Within PBE+rVV10L, baddeleyite-type HfO2 (remark: doubtful: it includes the strain energy of another functional's geometry) is found to have an energy relative to the Pca21 structure of -20.67 meV/atom.

Within PET-OMat-S+D3(BJ) (machine-learned potential), ZrSe2 [P21/c] is found to have an energy relative to the Pca21 structure of -31.47 meV/atom.